Relaxed structures from a DFT study of these cases:
- an O vacancy with added 2 H near the interface of SiO2 on Si(001) (model 2)
- an O vacancy near the interface of SiO2 on Si(001) (model 2)

They can include metastable forms and reference structures, such as a clean host or a free molecule. Learned potentials proposed many of the starting structures, and made any amorphous part.

A periodic cell (H8O83Si167), relaxed in r2SCAN:
258
Lattice="12.1738 0 0 0 12.1738 0 0.0833 -0.0539 29.9199" pbc="T T T"
H 12.133 8.162 0.071
Si 9.11 6.966 0.283
Si 7.056 10.741 0.535
Si 4.103 5.231 0.683
O 7.872 7.939 0.69
Si 0.944 0.399 0.823
O 8.617 5.586 0.97
H 3.51 1.221 1.13
Si 10.074 3.01 1.106
O 3.821 6.777 1.068
Si 11.198 7.761 1.137
O 2.051 11.411 1.149
Si 4.895 1.746 1.229
Si 0.039 4.097 1.208
Si 10.928 11.636 1.281
O 2.978 9.087 1.896
Si 7.319 8.849 1.957
Si 6.151 0.044 2.206
Si 1.138 2.331 2.297
Si 8.744 4.581 2.257
Si 4.739 3.745 2.382
Si 3.533 7.638 2.426
Si 9.925 1.145 2.487
Si 12.073 6.052 2.481
Si 11.008 9.657 2.498
Si 2.518 10.556 2.464
Si 6.74 4.261 3.544
Si 5.586 7.991 3.507
Si 7.929 0.655 3.635
Si 9.035 9.186 3.634
Si 4.36 11.486 3.616
Si 2.956 2.996 3.688
Si 1.801 6.666 3.727
Si 10.285 5.448 3.837
Si 11.651 1.809 3.878
Si 0.648 10.224 3.85
Si 6.126 6.117 4.898
Si 3.676 1.151 4.978
Si 7.306 2.466 4.996
Si 4.935 9.702 5.018
Si 8.489 10.99 5.023
Si 2.392 4.825 5.065
Si 9.639 7.342 5.05
Si 0.049 12.107 5.14
Si 10.973 3.644 5.17
Si 1.22 8.423 5.183
Si 4.29 5.47 6.315
Si 1.894 0.558 6.425
Si 5.482 1.82 6.353
Si 9.107 3.024 6.43
Si 7.852 6.694 6.405
Si 11.495 7.881 6.44
Si 3.102 9.086 6.411
Si 6.699 10.351 6.405
Si 10.331 11.536 6.407
Si 0.615 4.261 6.496
Si 6.087 0.001 7.739
Si 4.876 3.649 7.72
Si 3.673 7.261 7.749
Si 9.73 1.185 7.766
Si 1.245 2.39 7.779
Si 8.491 4.864 7.766
Si 12.134 6.081 7.822
Si 7.271 8.521 7.767
Si 10.928 9.722 7.783
Si 2.476 10.911 7.778
Si 7.909 0.576 9.112
Si 11.574 1.77 9.12
Si 3.06 3.031 9.12
Si 6.678 4.241 9.127
Si 1.824 6.707 9.122
Si 5.456 7.907 9.132
Si 9.096 9.112 9.123
Si 0.611 10.325 9.114
Si 4.284 11.563 9.122
Si 10.307 5.453 9.155
Si 3.657 1.195 10.491
Si 7.275 2.381 10.466
Si 10.929 3.59 10.462
Si 2.428 4.867 10.457
Si 6.083 6.089 10.477
Si 9.708 7.308 10.487
Si 1.211 8.527 10.505
Si 4.857 9.745 10.489
Si 8.509 10.936 10.488
Si 12.181 12.124 10.508
Si 9.102 2.954 11.812
Si 0.585 4.242 11.784
Si 4.256 5.477 11.818
Si 7.892 6.722 11.849
Si 11.526 7.931 11.846
Si 6.678 10.359 11.84
Si 1.845 0.556 11.868
Si 5.469 1.785 11.866
Si 3.029 9.178 11.863
Si 10.345 11.494 11.864
Si 1.234 2.431 13.128
Si 8.478 4.817 13.09
Si 12.095 6.061 13.12
Si 3.663 7.329 13.142
Si 9.694 1.125 13.201
Si 4.882 3.65 13.174
Si 7.327 8.59 13.215
Si 10.956 9.711 13.314
Si 2.411 10.936 13.342
Si 6.01 12.116 13.257
Si 11.585 1.782 14.433
Si 1.766 6.732 14.369
Si 3.058 3.032 14.495
Si 6.717 4.26 14.524
Si 10.247 5.42 14.46
Si 5.492 7.956 14.509
Si 7.849 0.505 14.582
Si 9.112 9.149 14.696
Si 4.24 11.5 14.746
Si 0.575 10.335 14.751
Si 2.505 4.976 15.677
Si 7.371 2.426 15.835
Si 10.95 3.585 15.754
Si 6.321 6.196 15.811
Si 9.372 7.101 15.872
Si 12.13 0.128 15.998
Si 3.635 1.28 15.962
Si 1.113 8.34 15.962
Si 4.826 9.57 16.11
Si 8.463 10.97 16.138
O 7.836 6.646 16.433
Si 0.576 4.474 16.938
Si 4.178 6.037 17.009
Si 9.336 2.565 17.143
Si 11.446 7.28 17.142
Si 10.084 0.243 17.222
Si 5.537 1.989 17.189
Si 1.758 0.896 17.342
Si 3.159 8.228 17.27
Si 6.717 9.973 17.527
O 12.09 5.843 17.595
O 5.288 3.347 18.053
H 2.134 11.932 18.219
O 5.993 0.867 18.265
Si 1.41 2.99 18.504
O 9.136 3.325 18.6
O 11.281 8.059 18.553
Si 4.217 4.398 18.665
O 2.899 8.551 18.865
O 2.856 3.577 19.005
Si 6 11.617 19.016
O 9.878 10.157 19.213
Si 7.219 8.402 19.32
O 6.165 7.147 19.404
O 8.77 7.851 19.43
Si 10.469 11.653 19.389
Si 10.19 8.627 19.579
O 4.51 11.367 19.615
O 0.431 2.961 19.799
O 12.042 11.684 19.836
O 4.799 4.955 20.065
Si 8.863 3.23 20.195
O 7.05 11.709 20.254
O 7.854 2.008 20.505
Si 2.849 8.354 20.473
H 6.97 9.193 20.547
O 9.633 0.117 20.625
Si 5.297 6.401 20.577
O 2.309 0.086 20.774
O 8.161 4.563 20.786
O 3.995 7.3 20.941
O 1.366 7.902 20.937
Si 8.101 0.493 21.014
O 10.26 2.954 20.963
O 10.901 8.613 21.022
Si 3.612 11.292 20.954
Si 0.731 12.13 21.147
Si 11.842 2.777 21.205
O 3.148 9.768 21.181
O 0.104 1.317 21.748
O 6.245 6.076 21.848
Si 12.149 7.902 21.772
O 11.671 6.372 21.949
Si 7.386 4.953 22.174
O 4.513 11.719 22.216
O 0.097 3.839 22.328
O 0.672 10.991 22.264
H 7.933 0.361 22.462
O 6.757 3.586 22.814
Si 12.062 5.262 23.041
H 8.331 5.548 23.119
O 0.129 8.662 23.204
O 5.15 1.593 23.63
Si 0.113 10.245 23.563
Si 4.681 0.053 23.734
O 1.285 5.73 23.692
O 10.794 10.815 23.826
Si 6.249 2.691 24.061
O 10.955 5.257 24.212
O 5.791 11.394 24.549
O 3.256 12.031 24.488
O 8.277 10.648 24.733
O 7.47 1.89 24.774
O 1.082 10.538 24.832
O 9.744 3.138 24.949
O 6.423 8.873 24.941
O 3.452 5.423 24.955
O 5.925 6.281 25.029
O 5.518 3.687 25.097
Si 9.788 11.083 25.06
Si 1.858 5.405 25.153
Si 6.797 10.403 25.308
O 9.72 0.504 25.369
Si 8.902 1.893 25.528
O 1.373 3.898 25.549
Si 10.327 4.545 25.514
Si 4.913 5.112 25.507
Si 2.493 11.014 25.485
O 3.424 9.729 25.818
Si 6.191 7.615 25.907
O 9.206 5.535 26.135
O 1.348 6.556 26.187
O 10.34 10.104 26.221
H 11.288 4.308 26.586
O 0.6 1.541 26.78
O 3.064 2.29 26.846
Si 1.563 2.872 26.799
O 7.478 7.37 26.855
O 4.905 7.871 26.852
O 6.729 10.576 26.937
O 2.227 11.689 26.926
O 8.671 2.196 27.099
O 4.798 5.124 27.123
H 3.833 2.745 27.206
Si 3.808 8.989 27.217
Si 8.342 6.104 27.367
O 12.088 8.483 27.478
Si 1.165 7.413 27.558
Si 11.185 9.848 27.564
Si 0.972 0.208 27.664
O 7.362 4.9 27.847
O 12.04 11.209 27.8
O 2.497 8.294 27.854
O 5.57 2.929 28.116
O 1.149 3.731 28.091
Si 5.838 4.531 28.199
O 5.548 0.294 28.263
O 4.499 10.022 28.27
Si 5.892 10.869 28.326
O 9.329 0.129 28.519
Si 8.875 1.681 28.601
O 9.257 6.624 28.599
O 0.994 6.296 28.737
O 10.076 9.768 28.771
Si 5.898 1.656 29.077
O 1.278 0.727 29.172
Si 1.338 4.785 29.281
O 7.485 1.737 29.421
O 9.885 2.644 29.415
O 5.501 5.142 29.645
Si 9.439 11.061 29.596
O 2.905 4.673 29.742

A periodic cell (H8O83Si167), relaxed in r2SCAN:
258
Lattice="12.1738 0 0 0 12.1738 0 0.0833 -0.0539 29.9199" pbc="T T T"
H 12.105 8.154 0.081
Si 9.082 6.962 0.308
Si 7.067 10.737 0.556
Si 4.125 5.228 0.676
Si 0.955 0.407 0.839
O 7.835 7.901 0.757
O 8.633 5.548 0.955
H 3.531 1.22 1.119
O 3.832 6.77 1.071
Si 4.916 1.746 1.228
Si 10.098 3.005 1.156
Si 11.177 7.758 1.153
O 2.058 11.414 1.157
Si 0.055 4.105 1.252
Si 10.938 11.641 1.295
O 2.981 9.085 1.896
Si 7.308 8.853 1.996
Si 6.161 0.045 2.218
Si 1.149 2.331 2.322
Si 8.749 4.579 2.272
Si 4.749 3.744 2.381
Si 3.535 7.635 2.425
Si 9.937 1.138 2.52
Si 12.068 6.064 2.504
Si 11.007 9.66 2.508
Si 2.523 10.553 2.468
Si 5.576 7.995 3.526
Si 6.742 4.264 3.551
Si 4.363 11.487 3.62
Si 7.933 0.656 3.651
Si 2.97 2.999 3.696
Si 1.804 6.672 3.734
Si 9.037 9.194 3.652
Si 11.663 1.809 3.902
Si 10.28 5.457 3.852
Si 0.652 10.223 3.855
Si 6.124 6.117 4.906
Si 3.682 1.152 4.984
Si 7.307 2.47 5.004
Si 4.927 9.707 5.029
Si 8.489 10.995 5.039
Si 2.395 4.828 5.067
Si 9.635 7.348 5.064
Si 10.973 3.65 5.18
Si 1.222 8.426 5.19
Si 0.056 12.103 5.152
Si 4.288 5.472 6.321
Si 1.901 0.559 6.432
Si 5.484 1.821 6.359
Si 9.107 3.027 6.437
Si 7.847 6.696 6.412
Si 11.496 7.883 6.445
Si 3.098 9.09 6.42
Si 6.695 10.352 6.411
Si 10.334 11.538 6.415
Si 0.618 4.265 6.501
Si 6.086 0.002 7.742
Si 4.873 3.649 7.723
Si 9.732 1.188 7.769
Si 1.246 2.391 7.781
Si 8.487 4.865 7.77
Si 12.134 6.084 7.826
Si 3.669 7.263 7.753
Si 7.261 8.521 7.769
Si 10.926 9.722 7.785
Si 2.476 10.914 7.785
Si 7.91 0.577 9.108
Si 11.576 1.77 9.121
Si 3.059 3.031 9.123
Si 6.673 4.244 9.13
Si 1.821 6.712 9.127
Si 5.449 7.91 9.136
Si 9.089 9.114 9.115
Si 0.607 10.326 9.114
Si 4.285 11.563 9.124
Si 10.305 5.452 9.153
Si 3.655 1.19 10.489
Si 7.273 2.38 10.459
Si 10.931 3.59 10.46
Si 2.424 4.869 10.457
Si 6.072 6.093 10.479
Si 9.699 7.31 10.473
Si 1.208 8.534 10.507
Si 4.854 9.747 10.493
Si 8.506 10.936 10.48
Si 12.174 12.121 10.508
Si 9.1 2.95 11.803
Si 0.584 4.242 11.784
Si 4.244 5.481 11.823
Si 7.886 6.729 11.838
Si 11.511 7.936 11.829
Si 6.679 10.365 11.835
Si 1.843 0.543 11.86
Si 5.47 1.782 11.858
Si 3.026 9.185 11.867
Si 10.336 11.487 11.859
Si 1.235 2.416 13.111
Si 8.474 4.82 13.065
Si 12.08 6.071 13.1
Si 3.647 7.335 13.148
Si 9.678 1.116 13.191
Si 4.879 3.644 13.16
Si 7.331 8.598 13.206
Si 10.944 9.703 13.309
Si 6.009 12.119 13.255
Si 2.407 10.937 13.354
Si 11.582 1.757 14.398
Si 10.236 5.426 14.436
Si 1.73 6.753 14.364
Si 3.061 3.007 14.476
Si 6.717 4.262 14.496
Si 5.492 7.974 14.49
Si 7.838 0.508 14.591
Si 9.106 9.15 14.704
Si 0.562 10.312 14.747
Si 4.244 11.517 14.752
Si 2.476 4.961 15.603
Si 10.94 3.569 15.686
Si 7.365 2.446 15.829
Si 6.319 6.201 15.764
Si 9.361 7.093 15.87
Si 12.116 0.104 15.967
Si 3.652 1.293 15.993
Si 1.081 8.333 16.002
Si 4.82 9.577 16.098
Si 8.454 10.972 16.15
O 7.823 6.637 16.421
Si 0.569 4.413 16.869
Si 4.155 6.038 16.885
Si 9.354 2.561 17.098
Si 10.085 0.252 17.215
Si 5.558 2.052 17.232
Si 11.418 7.214 17.174
Si 1.747 0.83 17.312
Si 3.166 8.221 17.255
O 12.095 5.774 17.538
Si 6.687 9.99 17.538
O 5.334 3.42 18.106
H 2.124 11.859 18.182
O 6.066 0.933 18.291
Si 1.385 2.914 18.43
Si 4.134 4.438 18.538
O 9.209 3.321 18.561
O 11.214 7.816 18.663
O 2.858 3.483 18.836
O 2.999 8.516 18.869
O 10.078 10.113 19.025
Si 6.01 11.666 19.01
Si 7.144 8.45 19.386
Si 10.548 11.624 19.36
O 6.135 7.157 19.47
O 8.707 7.969 19.538
Si 10.191 8.617 19.596
O 4.51 11.495 19.61
O 0.471 2.931 19.771
O 12.108 11.726 19.842
O 4.388 5.204 19.926
Si 8.929 3.176 20.146
O 7.068 11.665 20.247
O 7.991 1.893 20.432
Si 2.869 8.443 20.483
Si 5.166 6.447 20.584
H 6.817 9.24 20.593
O 9.677 12.101 20.647
O 2.329 0.208 20.815
H 5.756 3.391 20.793
O 8.092 4.418 20.759
O 10.312 2.985 20.944
O 1.372 7.997 20.894
Si 8.167 0.395 21.005
O 10.902 8.703 21.039
Si 3.623 11.402 20.953
O 4.03 7.479 21.095
O 3.108 9.892 21.125
Si 0.756 0.01 21.177
Si 11.891 2.807 21.186
Si 6.67 4.232 21.554
Si 12.166 7.968 21.743
O 0.102 1.356 21.779
O 6.057 5.746 21.752
O 11.722 6.426 21.868
O 4.542 11.766 22.224
O 0.156 3.904 22.268
O 0.702 11.047 22.298
H 7.974 0.318 22.454
O 6.914 3.455 22.955
Si 12.04 5.314 22.982
O 0.164 8.69 23.19
Si 0.135 10.266 23.576
O 5.142 1.576 23.738
O 1.202 5.781 23.745
Si 4.691 0.03 23.767
O 10.808 10.81 23.841
O 10.845 5.294 24.054
Si 6.273 2.63 24.187
H 8.339 5.152 24.16
O 3.263 11.983 24.498
O 5.804 11.353 24.555
O 8.301 10.653 24.776
O 7.454 1.815 24.94
O 9.727 3.13 24.889
Si 9.565 4.749 24.851
O 6.454 8.854 24.942
O 1.086 10.526 24.865
O 3.321 5.209 25.03
O 5.701 6.331 24.955
O 5.555 3.706 25.143
Si 9.817 11.082 25.087
Si 1.732 5.383 25.204
Si 6.817 10.38 25.329
O 9.773 0.504 25.391
Si 4.832 5.087 25.517
Si 2.496 10.999 25.521
Si 8.952 1.888 25.564
O 1.072 3.946 25.609
Si 6.179 7.574 25.872
O 3.424 9.718 25.88
O 1.352 6.583 26.229
O 10.377 10.101 26.244
O 9.501 5.392 26.351
O 2.97 2.437 26.692
O 7.537 7.185 26.66
O 0.523 1.536 26.821
Si 1.428 2.903 26.806
O 5.002 7.919 26.93
O 2.222 11.728 26.935
O 6.732 10.549 26.959
O 8.807 2.235 27.128
O 4.824 5.172 27.136
H 3.684 2.746 27.259
Si 3.845 8.986 27.274
Si 8.411 6.021 27.367
O 12.122 8.498 27.538
Si 1.19 7.418 27.61
Si 11.199 9.848 27.602
Si 0.961 0.218 27.691
O 7.394 4.838 27.837
O 2.545 8.267 27.907
O 12.051 11.205 27.855
O 5.53 2.934 28.114
O 1.104 3.711 28.154
Si 5.853 4.529 28.192
O 5.587 0.302 28.266
O 4.5 10.051 28.32
Si 5.909 10.873 28.349
O 9.317 0.132 28.546
Si 8.918 1.7 28.626
O 9.19 6.678 28.62
O 1.012 6.294 28.78
O 10.072 9.77 28.792
Si 5.917 1.674 29.072
O 1.296 0.744 29.191
Si 1.345 4.781 29.32
O 7.503 1.8 29.398
O 9.933 2.625 29.471
O 5.527 5.143 29.643
Si 9.442 11.065 29.62
O 2.926 4.659 29.739

A periodic cell (H8O83Si167), relaxed in r2SCAN:
258
Lattice="12.1738 0 0 0 12.1738 0 0.0833 -0.0539 29.9199" pbc="T T T"
H 12.105 8.154 0.08
Si 9.081 6.962 0.308
Si 7.067 10.737 0.556
Si 4.125 5.228 0.676
Si 0.955 0.407 0.839
O 7.835 7.901 0.757
O 8.633 5.548 0.955
H 3.531 1.22 1.119
O 3.832 6.77 1.071
Si 4.916 1.746 1.228
Si 10.098 3.005 1.156
Si 11.177 7.758 1.153
O 2.058 11.414 1.157
Si 0.055 4.105 1.252
Si 10.938 11.641 1.295
O 2.982 9.086 1.896
Si 7.308 8.853 1.996
Si 6.161 0.045 2.218
Si 1.149 2.331 2.322
Si 8.749 4.579 2.272
Si 4.749 3.744 2.381
Si 3.535 7.635 2.425
Si 9.937 1.138 2.52
Si 12.068 6.064 2.504
Si 11.007 9.66 2.508
Si 2.523 10.553 2.468
Si 5.576 7.995 3.526
Si 6.743 4.264 3.551
Si 4.363 11.488 3.62
Si 7.933 0.656 3.651
Si 2.97 2.999 3.696
Si 1.805 6.672 3.734
Si 9.037 9.194 3.652
Si 11.663 1.809 3.902
Si 10.28 5.457 3.852
Si 0.652 10.223 3.855
Si 6.124 6.117 4.906
Si 3.682 1.153 4.984
Si 7.307 2.47 5.004
Si 4.927 9.707 5.029
Si 8.489 10.995 5.039
Si 2.395 4.828 5.067
Si 9.635 7.348 5.064
Si 10.973 3.65 5.18
Si 1.222 8.426 5.19
Si 0.056 12.103 5.152
Si 4.288 5.472 6.321
Si 1.901 0.559 6.432
Si 5.484 1.821 6.359
Si 9.107 3.027 6.437
Si 7.847 6.696 6.412
Si 11.496 7.883 6.445
Si 3.098 9.09 6.42
Si 6.695 10.352 6.411
Si 10.334 11.538 6.415
Si 0.618 4.265 6.501
Si 6.086 0.002 7.742
Si 4.873 3.649 7.723
Si 9.732 1.188 7.769
Si 1.246 2.391 7.781
Si 8.487 4.865 7.77
Si 12.134 6.084 7.826
Si 3.669 7.263 7.753
Si 7.261 8.521 7.769
Si 10.926 9.722 7.785
Si 2.476 10.914 7.785
Si 7.91 0.577 9.108
Si 11.576 1.77 9.121
Si 3.059 3.031 9.123
Si 6.673 4.244 9.13
Si 1.821 6.712 9.127
Si 5.449 7.91 9.136
Si 9.089 9.114 9.115
Si 0.607 10.326 9.114
Si 4.285 11.563 9.124
Si 10.305 5.452 9.153
Si 3.655 1.19 10.489
Si 7.273 2.38 10.459
Si 10.931 3.59 10.46
Si 2.424 4.869 10.457
Si 6.072 6.093 10.479
Si 9.699 7.31 10.473
Si 1.208 8.534 10.507
Si 4.854 9.747 10.493
Si 8.506 10.936 10.48
Si 12.174 12.121 10.508
Si 9.1 2.95 11.803
Si 0.584 4.242 11.784
Si 4.244 5.481 11.823
Si 7.886 6.728 11.838
Si 11.511 7.936 11.829
Si 6.679 10.365 11.835
Si 1.843 0.543 11.86
Si 5.47 1.782 11.858
Si 3.026 9.185 11.867
Si 10.336 11.487 11.859
Si 1.235 2.416 13.111
Si 8.474 4.82 13.065
Si 12.08 6.071 13.1
Si 3.647 7.335 13.148
Si 9.678 1.116 13.191
Si 4.879 3.644 13.16
Si 7.331 8.598 13.206
Si 10.944 9.703 13.309
Si 6.009 12.119 13.255
Si 2.407 10.937 13.354
Si 11.582 1.757 14.398
Si 10.236 5.426 14.436
Si 1.73 6.753 14.364
Si 3.061 3.007 14.476
Si 6.717 4.262 14.496
Si 5.492 7.974 14.49
Si 7.838 0.508 14.591
Si 9.106 9.15 14.704
Si 0.562 10.312 14.747
Si 4.244 11.517 14.752
Si 2.476 4.961 15.603
Si 10.94 3.569 15.686
Si 7.365 2.446 15.829
Si 6.319 6.201 15.764
Si 9.361 7.093 15.87
Si 12.116 0.104 15.967
Si 3.652 1.293 15.993
Si 1.081 8.333 16.003
Si 4.82 9.577 16.098
Si 8.454 10.972 16.15
O 7.823 6.637 16.421
Si 0.569 4.413 16.869
Si 4.155 6.038 16.885
Si 9.354 2.561 17.098
Si 10.085 0.252 17.215
Si 5.558 2.052 17.232
Si 11.418 7.214 17.174
Si 1.747 0.83 17.312
Si 3.166 8.222 17.255
O 12.095 5.774 17.538
Si 6.687 9.99 17.538
O 5.334 3.42 18.106
H 2.124 11.859 18.182
O 6.066 0.933 18.291
Si 1.385 2.914 18.431
Si 4.134 4.438 18.538
O 9.209 3.321 18.561
O 11.213 7.815 18.663
O 2.858 3.483 18.836
O 2.999 8.516 18.869
O 10.079 10.113 19.025
Si 6.01 11.666 19.01
Si 7.143 8.45 19.386
Si 10.548 11.624 19.359
O 6.135 7.157 19.47
O 8.707 7.969 19.539
Si 10.191 8.617 19.596
O 4.51 11.495 19.61
O 0.471 2.931 19.771
O 12.108 11.726 19.842
O 4.389 5.204 19.926
Si 8.93 3.175 20.146
O 7.068 11.665 20.247
O 7.992 1.893 20.432
Si 2.869 8.443 20.483
Si 5.166 6.447 20.584
H 6.816 9.24 20.593
O 9.677 12.101 20.647
O 2.329 0.208 20.815
H 5.756 3.391 20.793
O 8.092 4.418 20.759
O 10.312 2.985 20.944
O 1.373 7.997 20.894
Si 8.167 0.395 21.005
O 10.902 8.704 21.039
Si 3.624 11.401 20.953
O 4.03 7.479 21.095
O 3.108 9.892 21.125
Si 0.756 0.01 21.177
Si 11.892 2.807 21.186
Si 6.67 4.232 21.554
Si 12.166 7.968 21.743
O 0.102 1.356 21.779
O 6.057 5.746 21.752
O 11.722 6.426 21.868
O 4.542 11.766 22.224
O 0.156 3.904 22.268
O 0.702 11.047 22.298
H 7.974 0.318 22.455
O 6.914 3.455 22.955
Si 12.04 5.314 22.982
O 0.164 8.69 23.19
Si 0.135 10.266 23.576
O 5.142 1.576 23.738
O 1.201 5.782 23.745
Si 4.691 0.03 23.767
O 10.808 10.81 23.841
O 10.844 5.294 24.054
Si 6.273 2.63 24.187
H 8.339 5.152 24.16
O 3.263 11.983 24.498
O 5.804 11.353 24.555
O 8.301 10.653 24.776
O 7.454 1.815 24.94
O 9.727 3.13 24.889
Si 9.565 4.749 24.851
O 6.454 8.854 24.942
O 1.086 10.526 24.865
O 3.321 5.209 25.03
O 5.701 6.331 24.955
O 5.555 3.706 25.142
Si 9.817 11.082 25.087
Si 1.732 5.383 25.204
Si 6.817 10.38 25.329
O 9.773 0.504 25.39
Si 4.832 5.087 25.517
Si 2.495 10.999 25.521
Si 8.952 1.888 25.564
O 1.071 3.946 25.609
Si 6.179 7.574 25.871
O 3.424 9.718 25.88
O 1.352 6.583 26.229
O 10.377 10.101 26.244
O 9.501 5.391 26.351
O 2.97 2.437 26.691
O 7.536 7.185 26.66
O 0.522 1.536 26.821
Si 1.428 2.903 26.805
O 5.002 7.919 26.93
O 2.222 11.728 26.935
O 6.732 10.549 26.959
O 8.807 2.235 27.128
O 4.824 5.172 27.135
H 3.684 2.745 27.259
Si 3.845 8.986 27.274
Si 8.41 6.021 27.367
O 12.122 8.498 27.538
Si 1.19 7.418 27.61
Si 11.199 9.848 27.602
Si 0.961 0.218 27.691
O 7.394 4.838 27.837
O 2.545 8.267 27.907
O 12.051 11.206 27.855
O 5.53 2.934 28.113
O 1.105 3.711 28.154
Si 5.852 4.529 28.191
O 5.587 0.302 28.266
O 4.5 10.051 28.32
Si 5.909 10.873 28.349
O 9.317 0.132 28.546
Si 8.918 1.701 28.626
O 9.19 6.678 28.62
O 1.012 6.294 28.78
O 10.072 9.77 28.792
Si 5.917 1.674 29.072
O 1.296 0.744 29.191
Si 1.345 4.781 29.32
O 7.503 1.8 29.398
O 9.933 2.625 29.471
O 5.527 5.143 29.643
Si 9.442 11.065 29.62
O 2.926 4.659 29.739
